| Formula | Space group | System | Theory | Remark | Result |
|---|---|---|---|---|---|
| the reaction HI* + O* → OH* + I* on Si-terminated TaSi2(10-12) | - | - | rev-vdW-DF2 | not checked against measurements; the surface itself rearranges | reaction energy with each species adsorbed separately -0.94 eV |
| SiHOC(CF3)(CHC(CF3)(O)) adsorbate on Cu(111) | - | - | r²SCAN+rVV10//rev-vdW-DF2 | the same calculation in rev-vdW-DF2 missed its lab check | ΔE_form against gas-phase H2O, CH4, SiH4, HF and H2 9.01 eV |
| β-Ga2O3 (010), clean surface | - | reaction GaCl3(PMe3)2* + 3 H* (on O) → Ga vacancy holding 3 H + GaCl3(PMe3)2(g) at a top Ga atom (originally bonded to 3 O), 1.37 nm² surface cell | RPBE//r²SCAN+rVV10 | not checked against measurements; a state may be metastable; the surface is metastable, as it has a lower form | ΔE_des of the etch product -0.17 eV |
| Al3Zr(101) surface | #139 | outer planes as cut: Al/Zr/Al/Al at depths of 0.0/0.5/1.0/1.5 Å, axes: 4.0 × 4.0 × 17.3 Å | rev-vdW-DF2 | not checked against measurements | surface energy (at mid-range chemical potentials) 1.82 J m-2; surface energy (Al-poor limit) 1.86 J m-2; surface energy (Al-rich limit) 1.78 J m-2 |
| Ga/Nb co-substituted Pca2₁ HfO2 (Ga on 12.5% of cation sites, Nb on 12.5% of cation sites) | - | zero pressure, one Hf24Ga4Nb4O64 SQS | LDA | not checked against measurements | average ion-clamped dielectric constant ε_∞ 5.38 |
| Pca2_1 HfO2 (111) slab in vacuum (5 cation layers) | - | bulk P along [001], 4 surface oxygen per face per 45 Å² cell replaced, each by 2 fluorine atoms | one-shot HSE06 on r²SCAN+rVV10 orbitals and geometries | this method missed its lab check; the k-mesh can miss a band edge | ionisation energy I from bulk E_v at the surface with positive bound charge 9.37 eV; bulk-referenced IP on the negative side of the polarization 10.75 eV |
| hydroxyl-covered (0001) face of alpha-Al2O3 with 15.3 bridged OH groups/nm² | - | band of the O-H stretch of weakly hydrogen-bonded OH bonded to two Al (mixed with the O-H stretch of hydrogen-bonded OH bonded to two Al; one mode per cell) at the reacting site after the step O-H* + MoF6 → O-MoF5* + HF, cell area 1.4 nm² | GGA-PBEsol | the product may have lower forms | ⟨d⟩ of the stretching bonds 0.973 angstrom |
| Ca-doped polar orthorhombic Hf0.5Zr0.5O2 (Pca2₁) with Ca on 3.12% of cation sites and charge-compensating vacancies on 1.56% of O sites | - | epitaxially strained to the (111) plane of the polar phase at +1% biaxial strain, in its own lowest-energy orientation, single Zr16Hf15CaO63 SQS | r²SCAN | not checked against measurements | relative energy with respect to the ferroelectric Pca2_1 film 0.0 meV per formula unit |
| a-InGaZnO (In:Ga:Zn = 5:1:3) | - | Ga atom (bonded to 4 O; 3.24 Å from the defect) at an O vacancy holding one H (charge -1; as H on metal; the missing O was bonded to 1 Ga and 2 Zn; nearest metals Zn at 2.0 Å, Zn at 2.0 Å, Ga at 2.1 Å, In at 2.6 Å and Ga at 3.3 Å) | LAK on r²SCAN geometries | such values missed their lab check; a learned potential made the glass; metals trap two of the electrons, and in HSE06 such forms are almost never as stable as charge +1 | nuclear quadrupole coupling constant C_Q of ⁷¹Ga -9.7 MHz |
| C54 TiSi2(001) with one adsorbed N atom per cell | - | 157 Å² surface cell, with a the shortest axis and c the longest | PBEsol + Boltzmann transport | the same calculation in r2SCAN missed its lab check on pure metals; the bare face reconstructs in this cell | surface diffuseness 1 − p (0 = fully specular) 0.377; one surface's contribution to (ρ − ρ_0)d in a thick film, averaged over all current directions 6.21 μΩ cm nm; Δρ·d per surface, thick-film limit, I ∥ [100] 5.99 μΩ cm nm; Δρ·d per surface, thick-film limit, I ∥ [010] 6.44 μΩ cm nm; σ_d (diffuse scattering, per defect) 20.5 Å²; Δ(ρt)/n_d with n_d in nm⁻² (clean surface as reference) 3.39 μΩ cm nm |
| one rhodium atom incorporated on the scandium sublattice of Al3Sc at 0.2 Å below the Al/Sc-terminated (111) face | - | - | RPBE on rescaled rev-vdW-DF2 geometries | the same calculation in rev-vdW-DF2 missed its lab check on pure metals | substitution energy of Rh for Sc relative to bulk Rh and bulk Sc 0.09 eV; segregation energy ΔE_seg referenced to a like site 4.9 Å beneath the surface (negative values favour this site) -0.71 eV |
| bond scission in Mo(NH3)I* to give MoI* and NH3* on a β-Mo2N(001) slab terminated by Mo and N atoms | - | - | r²SCAN+rVV10//rev-vdW-DF2 | the same calculation in rev-vdW-DF2 missed its lab check | forward barrier E_a,fwd, referenced to the adsorbed reactant 0.79 eV |
| bare TiN(100) | - | reaction [C4H7O]* + Mo(PhEt)2 → [C4H7O]Mo(PhEt)* + PhEt (Mo(PhEt)2 = bis(ethylbenzene)molybdenum) at a full inhibitor layer of butanal (bound by butanal → C4H7O* + ½ H2; 5.6 per nm²), 1.78 nm² cell, gas at 10 Pa | transition-state theory on r²SCAN+rVV10 | not checked against measurements; a higher saddle may lie on the way; from a constrained structure, not a true saddle; its electronic state is in doubt; the separated products may be too high; with estimated vibrations | log10(net TOF / s⁻¹) at 150 °C, without competing reactions -49.5; log10(net TOF / s⁻¹) at 250 °C, without competing reactions -40.4; log10(net TOF / s⁻¹) at 350 °C, without competing reactions -34.2 |
| gas-phase dissociative ionization e⁻ + InH3(OMe2) → InH3⁺ (as loosely held pieces) + Me2O + 2 e⁻ | - | - | r²SCAN-D4//ωB97X-D3(BJ) | not checked against measurements | 0 K thermochemical limit for the reaction 10.09 eV |
| amorphous Ta2O5 surface bearing 4.7 OH groups per nm² | - | reaction O-H* + MoCl5 → O-MoCl4* + HCl at a full inhibitor layer of acetylacetone (enol) (bound by Hacac + OH* → C5H7O2* + H2O; 3.1 per nm²), 1.27 nm² supercell, gas pressure 10 Pa | transition-state theory on HSE06-D3(BJ)//r²SCAN+rVV10 | not checked against measurements; one patch of a glass that a learned potential made; the slab has a lower form; with estimated vibrations | log10(net TOF / s⁻¹) at 250 °C, without competing reactions -1.8; log10(net TOF / s⁻¹) at 400 °C, without competing reactions -1.5; log10(net TOF / s⁻¹) at 550 °C, without competing reactions -1.3 |
| gaseous MePO3H2 | - | name: methylphosphonic acid | binary-encounter-Bethe (BEB) theory on Hartree-Fock orbitals with an ωB97M-V threshold | not checked against measurements | total electron ionization cross section at 100 eV 9.76 Å²; total electron ionization cross section at 200 eV 8.28 Å²; total electron ionization cross section at 500 eV 5.11 Å²; total electron ionization cross section at 1000 eV 3.16 Å² |
| gaseous Mo(MeCp) | - | name: (methylcyclopentadienyl)molybdenum | ωB97M-V//ωB97X-D3(BJ) | - | multiplicity of the most stable spin state 6 |
| third intermediate in the aqueous cleavage of the Si-N bond of SiF3-N(SiH3)2 (a cluster model of silicon nitride) by HO2⁻ (keeping its O-O bond) | - | 3 further explicit waters, etchant at 1 mol/L, associative path; at this point: adduct | B3LYP-D4/C-PCM | - | r(Si–N_leaving) 2.046 angstrom |
| ZnGaInO4 | #10 | Y dopant on a Ga site (YGa), Ga and Zn ordered in rows, charge 0, atom: O with 1 Ga at 1.86 Å, 2 Zn at 1.95 to 2.29 Å and 1 Y at 2.14 Å, 2.1 Å from the defect | r²SCAN ΔSCF | such values missed their lab check | ΔE_B(O 1s) relative to the same site in the perfect lattice -0.31 eV; O 1s BE shift referenced to the mean over O sites in the pristine host -0.05 eV; initial-state contribution to the O 1s core-level shift relative to the same site in the perfect crystal -0.35 eV; screening contribution to the O 1s binding-energy shift with respect to the corresponding site in the pristine crystal 0.04 eV |
| diamond (C) | - | As interstitial defect (As_i), lowest-energy structure on the migration pathway | GGA-PBEsol | the same calculation in r2SCAN missed its lab check | lowest principal value of the defect elastic dipole, q = +1, Fermi energy at the valence-band maximum (expansion positive) 41.0 eV; intermediate principal value of the elastic dipole tensor (positive = expansive) for charge state +1, Fermi level at the VBM 47.3 eV; largest principal elastic dipole component, q = +1, Fermi level referenced to and set at the VBM (positive sign for lattice dilation) 89.2 eV |
| HfGeTe | #129 | DFT-r2SCAN optimised crystal structure | LAK | - | a-axis ρ₀λ figure of merit in the constant-mean-free-path approximation 20.9 ×10⁻¹⁶ Ω m²; ρλ along the c axis at constant λ 260 ×10⁻¹⁶ Ω m²; resistivity-mean free path product ρλ in the constant-λ approximation (from the orientationally averaged conductivity) 30.1 ×10⁻¹⁶ Ω m² |
| Zr5CSb3 | #193 | DFT-r2SCAN optimised crystal structure | r²SCAN + Boltzmann transport with a constant mean free path | not checked against measurements | transverse orbital magnetoresistance Δρ/ρ at Bλ = 100 T nm (averaged over three axes) 4.6 %; transverse orbital magnetoresistance Δρ/ρ at Bλ = 1000 T nm (averaged over three axes) 100 %; orbital magnetoresistance with field parallel to current (average of three axes, B times mean free path = 100 T nm) 2.6 %; orbital magnetoresistance with field parallel to current (average of three axes, B times mean free path = 1000 T nm) 39 % |
| decomposition of surface-bound CCHCHCCHCHCH2CO to surface-bound CCHCHCCHCHCHCO and hydrogen adatom on Rh(211) | - | - | optB88-vdW//rev-vdW-DF2 | not checked against measurements | reaction energy with each species adsorbed separately 0.00 eV |
| gaseous GeCl(OH)3 | - | name: chlorotrihydroxygermane | binary-encounter-Bethe (BEB) theory on Hartree-Fock orbitals with an ωB97M-V threshold | not checked against measurements | k_ion (Maxwellian electrons, k_BT = 2 eV) 9.9e-17 m³/s; k_ion (Maxwellian electrons, k_BT = 3 eV) 1.1e-15 m³/s; k_ion (Maxwellian electrons, k_BT = 5 eV) 9.5e-15 m³/s; k_ion (Maxwellian electrons, k_BT = 10 eV) 5.9e-14 m³/s |
| a-GaZnO (Ga:Zn = 5:1) | - | Ga atom (bonded to 4 O at 1.79 to 1.88 Å), melt-quench model no. 1, without defects | r²SCAN | such values missed their lab check; a learned potential made the glass; the sign means little, as η is near 1 | nuclear quadrupole coupling constant C_Q of ⁷¹Ga -15.7 MHz; EFG asymmetry parameter η 0.95 |
| pristine Ru(0001) | - | ordered monolayer of the phosphonic acid C8H19O3P (R-PO(OH)2 → RPO3* + H2, R = octyl) | optB88-vdW on rev-vdW-DF2 geometries | this kind of calculation missed its lab check | surface density that minimises the energy per adsorbed molecule (3.17, 3.97 and 4.54 compared) 3.97 molecules/nm² |
| pristine W(110) | - | surface W atom (bonded to 10 W, and to Cl and Mo of the adsorbate; 0.1 Å above the adsorbate-free surface's top heavy atom; one of 2 alike) beside reacted MoOCl4 (split into Cl2Mo (on W), O (on W) and 2 × Cl (on W)), surface coverage 0.88 nm⁻² | r²SCAN on r²SCAN+rVV10 geometries | other products may be lower | ground-state QTAIM charge of W 0.24 e; Bader charge of W with the core hole (hole charge included) -0.34 e |
| Br adsorbed on clean Ag(100), coverage 6.0 nm⁻² | - | 1.33 nm² surface cell | rev-vdW-DF2//r²SCAN+rVV10 | r2SCAN+rVV10 missed its lab check on level shifts | electronic work function 5.68 eV; work-function difference, modified minus unmodified surface 1.15 eV |
| ferroelectric orthorhombic (Pca2_1) ZrO2(001) sandwiched between WSi2(110) electrodes under short-circuit conditions | - | 8 cation planes thick, tetragonal WSi2 strained to fit the film, abrupt single-domain model, polarization counted from cubic fluorite | LDA on r²SCAN+rVV10 geometries | the same calculation in HSE06 missed its lab check; the electrode is strained by up to 7.2% | electron barrier height for polarization directed away from the interface 1.09 eV; electron barrier height for polarization directed toward the interface 1.71 eV; depth of the valence-band maximum below the electrode Fermi level (P away from the interface) 2.73 eV; hole barrier Φ_h at the interface with positive bound polarization charge 2.11 eV |
| amorphous In-Ga-Zn oxide (In:Ga:Zn = 1:2:1) | - | O atom (bonded to 1 Ga and 2 Zn at 1.82 to 1.90 Å), defect-free, quenched sample 1 | HSE06 on r²SCAN geometries | such values missed their lab check; a learned potential made the glass | C_Q(¹⁷O) 5.21 MHz |
| gas-phase dissociative electron attachment e⁻ + ScCl3(OMe2) → ScCl2(OMe2)⁻ + Cl | - | - | PBE0-D3(BJ)//ωB97X-D3(BJ) | not checked against measurements; a ground state's spin is unsure | 0 K thermochemical limit for the reaction 4.97 eV |
| gaseous CF3CH2CHF2 | - | name: 1,1,1,3,3-pentafluoropropane | binary-encounter-Bethe (BEB) theory on Hartree-Fock orbitals with an ωB97M-V threshold | its ionization threshold is unsure | maximum of the total ionization cross section σ_ion(E) for electron collisions 9.76 Å² |